Simulation summary

With transition-state theory on ωB97M-V//r2SCAN+rVV10, we obtain for bis(ethylcyclopentadienyl)ruthenium adsorbed on a full inhibitor layer of CF3COOH (bound by CF3COOH + OH* → C2O2F3* + H2O; 3.4 per nm²), less one molecule per cell, on amorphous SiO2 with 4.1×10¹⁴ OH/cm² (surface cell area 1.45 nm²) (remark: not checked against measurements; one patch of a glass that a learned potential made; the slab has a lower form; with estimated vibrations) a kB T² d ln k_des/dT for molecular desorption at 250 °C of 0.82 eV, a 150 °C rate constant for desorption as the intact molecule, as log10(k/s⁻¹) of 8.4, a 250 °C rate constant for desorption as the intact molecule, as log10(k/s⁻¹) of 10.3 and a 350 °C rate constant for desorption as the intact molecule, as log10(k/s⁻¹) of 11.6.

With transition-state theory on r2SCAN+rVV10, we obtain for triethylaluminium adsorbed on a full inhibitor layer of (dimethylamino)trimethylsilane (bound by SiMe3(NMe2) → SiC5H14N* + ½ H2; 1.9 per nm²), less one molecule per cell, on bare Ru(0001) surface (surface cell area 1.57 nm²) (remark: not checked against measurements; with estimated vibrations) a kB T² d ln k_des/dT for molecular desorption at 250 °C of 2.56 eV, a log10 of the prefactor of molecular desorption in s⁻¹ at 250 °C of 19.9, a 150 °C rate constant for desorption as the intact molecule, as log10(k/s⁻¹) of -10.6, a 250 °C rate constant for desorption as the intact molecule, as log10(k/s⁻¹) of -4.8 and a 350 °C rate constant for desorption as the intact molecule, as log10(k/s⁻¹) of -0.8.

With transition-state theory on r2SCAN+rVV10, we obtain for tetraisopropoxohafnium adsorbed on a full inhibitor layer of acetylacetone (enol) (bound by Hacac + NH2* → C5H7O2* + NH3; 3.4 per nm²) on a-Si3N4 slab terminated by NH2 (4.3 nm⁻²) and NH (4.3 nm⁻²) (surface cell area 1.16 nm²) (remark: not checked against measurements; crowded by its periodic images; one patch of a glass that a learned potential made; the slab has a lower form; with estimated vibrations) a kB T² d ln k_des/dT for molecular desorption at 250 °C of 1.41 eV, a log10 of the prefactor of molecular desorption in s⁻¹ at 250 °C of 23.2, a 150 °C rate constant for desorption as the intact molecule, as log10(k/s⁻¹) of 6.3, a 250 °C rate constant for desorption as the intact molecule, as log10(k/s⁻¹) of 9.5 and a 350 °C rate constant for desorption as the intact molecule, as log10(k/s⁻¹) of 11.7.